Calculated properties

HSE06 on r2SCAN geometries predicts that an O atom (bonded to 2 In, 1 Ga and 1 Zn; 2.80 Å from the defect) at an O vacancy holding one H (charge +1; as H on metal; the missing O was bonded to 3 In and 1 Zn; nearest metals Zn at 1.8 Å, In at 2.1 Å, In at 2.4 Å, In at 2.5 Å and Ga at 3.6 Å) in amorphous InGaZnO4 (remark: such values missed their lab check; a learned potential made the glass) has a quadrupole coupling C_Q of ¹⁷O of 2.63 MHz.